{"formula": "amorphous InGaZnO4", "case": "In atom (neighbours O at 2.06, 2.10, 2.18, 2.21 and 2.24 Å; nearest metal Ga at 3.13 Å; 5.1 Å from the defect) at an O vacancy holding two H (charge +1; as one H on metal and a hydroxyl; the missing O was bonded to 1 In and 2 Ga; nearest metals Ga at 2.0 Å, Ga at 2.2 Å, In at 2.3 Å, Zn at 2.9 Å and Zn at 3.0 Å)", "xc": "r²SCAN", "remark": "a learned potential made the glass; it may ionize in a larger cell; this form is never the stable one in HSE06", "Ns↑ − Ns↓ in the atom's PAW sphere [electrons]": 0.010, "np↑ − np↓ within the atomic PAW sphere [electrons]": 0.003, "nd↑ − nd↓ in the atom's PAW sphere [electrons]": 0.000}
{"formula": "amorphous ternary oxide containing gallium and zinc in a mole ratio of 1 to 1", "case": "O atom (neighbours Ga at 1.86 Å (which has 4 O), Ga at 1.88 Å (3 O), Zn at 1.96 Å (4 O); 3.07 Å from the defect) at an O vacancy (charge +1; the missing O was bonded to 2 Ga and 1 Zn; nearest metals Ga at 1.8 Å, Zn at 2.5 Å, Ga at 2.7 Å, Zn at 3.6 Å and Ga at 3.7 Å)", "xc": "LAK on r2SCAN geometries", "remark": "a learned potential made the glass; this form is never the stable one in HSE06", "Ns↑ − Ns↓ in the atom's PAW sphere [electrons]": 0.008, "np↑ − np↓ within the atomic PAW sphere [electrons]": 0.059}
{"formula": "amorphous multicomponent oxide with In, Ga and Zn cations in a mole ratio of 1:3:2", "case": "H atom (nearest O at 0.990 and 2.41 Å; its O has Ga at 1.96 Å (which has 5 O), In at 2.18 Å (6 O), Zn at 2.29 Å (5 O)) at an O vacancy holding two H (charge +1; as one H on metal and a hydroxyl; the missing O was bonded to 2 Ga and 2 Zn; nearest metals Zn at 1.7 Å, Ga at 1.9 Å, Ga at 2.3 Å, Zn at 2.5 Å and Ga at 3.4 Å)", "xc": "r²SCAN", "remark": "a learned potential made the glass; it may ionize in a larger cell; this form is never the stable one in HSE06", "Ns↑ − Ns↓ in the atom's PAW sphere [electrons]": -0.003}
{"formula": "amorphous multicomponent oxide with In, Ga and Zn cations in a mole ratio of 1:2:1", "case": "O atom (neighbours Ga at 1.87 Å (which has 4 O), Ga at 1.93 Å (3 O), Zn at 1.96 Å (4 O), In at 2.64 Å (5 O); 2.91 Å from the defect) at an O vacancy (charge +1; the missing O was bonded to 1 In and 2 Ga; nearest metals Ga at 1.8 Å, Ga at 2.3 Å, In at 3.3 Å, In at 3.3 Å and Ga at 3.5 Å)", "xc": "r²SCAN", "remark": "a learned potential made the glass; this form is never the stable one in HSE06", "Ns↑ − Ns↓ in the atom's PAW sphere [electrons]": 0.009, "np↑ − np↓ within the atomic PAW sphere [electrons]": 0.051}
{"formula": "amorphous Ga-Zn oxide (Ga:Zn = 5:1)", "case": "Ga atom (neighbours O at 1.83, 1.83, 1.85 and 1.91 Å; nearest metal Ga at 2.96 Å; 3.72 Å from the defect) at an O vacancy (charge +1; the missing O was bonded to 2 Ga and 1 Zn; nearest metals Ga at 1.6 Å, Ga at 1.7 Å, Zn at 2.2 Å, Ga at 2.9 Å and Ga at 3.2 Å)", "xc": "r²SCAN", "remark": "a learned potential made the glass; this form is never the stable one in HSE06", "Ns↑ − Ns↓ in the atom's PAW sphere [electrons]": 0.007, "np↑ − np↓ within the atomic PAW sphere [electrons]": 0.004, "nd↑ − nd↓ in the atom's PAW sphere [electrons]": 0.001}
{"formula": "amorphous ternary oxide containing indium and zinc in a mole ratio of 1 to 3", "case": "Zn atom (neighbours O at 1.94, 2.00 and 2.00 Å; nearest metal Zn at 2.84 Å; 1.94 Å from the defect) with the most spin in its sphere at an O vacancy (charge +1; the missing O was bonded to 1 In and 3 Zn; nearest metals Zn at 1.9 Å, Zn at 2.0 Å, Zn at 2.1 Å, In at 2.2 Å and Zn at 3.1 Å)", "xc": "r²SCAN", "remark": "a learned potential made the glass; it may ionize in a larger cell; this form is never the stable one in HSE06", "Ns↑ − Ns↓ in the atom's PAW sphere [electrons]": 0.059, "np↑ − np↓ within the atomic PAW sphere [electrons]": 0.054, "nd↑ − nd↓ in the atom's PAW sphere [electrons]": -0.003}
{"formula": "amorphous multicomponent oxide with In, Ga and Zn cations in a mole ratio of 1:3:6", "case": "In atom (neighbours O at 2.04, 2.09, 2.13, 2.16 and 2.21 Å; nearest metal Ga at 2.99 Å; 4.52 Å from the defect) at an O vacancy (charge +1; the missing O was bonded to 4 Zn; nearest metals Zn at 1.8 Å, Zn at 2.1 Å, Zn at 2.7 Å, Zn at 2.8 Å and Ga at 3.5 Å)", "xc": "r²SCAN", "remark": "a learned potential made the glass; this form is never the stable one in HSE06", "Ns↑ − Ns↓ in the atom's PAW sphere [electrons]": 0.004, "np↑ − np↓ within the atomic PAW sphere [electrons]": 0.003, "nd↑ − nd↓ in the atom's PAW sphere [electrons]": 0.001}
{"formula": "amorphous In-Ga-Zn oxide (In:Ga:Zn = 5:1:6)", "case": "In atom (neighbours O at 2.04, 2.05, 2.16, 2.33, 2.40 and 2.56 Å; nearest metal Ga at 2.96 Å; 2.49 Å from the defect) at interstitial H (charge 0; as H on metal; nearest metals Zn at 1.7 Å, In at 2.3 Å, In at 2.5 Å, In at 3.1 Å and Zn at 3.2 Å)", "xc": "HSE06 on r2SCAN geometries", "remark": "a learned potential made the glass; the structure isn't a minimum in HSE06; this form is never the stable one in HSE06", "Ns↑ − Ns↓ in the atom's PAW sphere [electrons]": -0.003, "np↑ − np↓ within the atomic PAW sphere [electrons]": -0.003, "nd↑ − nd↓ in the atom's PAW sphere [electrons]": 0.001}
{"formula": "amorphous ternary oxide containing gallium and zinc in a mole ratio of 1 to 5", "case": "Zn atom (neighbours O at 1.94, 1.94 and 2.00 Å; nearest metal Ga at 2.96 Å; 1.93 Å from the defect) at an O vacancy (charge +1; the missing O was bonded to 1 Ga and 2 Zn; nearest metals Ga at 1.8 Å, Zn at 1.9 Å, Zn at 2.6 Å, Zn at 2.8 Å and Zn at 2.9 Å)", "xc": "HSE06 on r2SCAN geometries", "remark": "a learned potential made the glass; this form is never the stable one in HSE06", "Ns↑ − Ns↓ in the atom's PAW sphere [electrons]": 0.019, "np↑ − np↓ within the atomic PAW sphere [electrons]": 0.031, "nd↑ − nd↓ in the atom's PAW sphere [electrons]": 0.012}